Calculated properties

PBEsol gives Rh2LaGe2 in I4/mmm an electron-phonon resistivity at 300 K of 25.3 μΩ-cm.